FeNi6Rh (P-6m2) by r²SCAN → Re ε_r at 633 nm wavelength -12, dielectric loss factor ε″ at 633 nm wavelength 32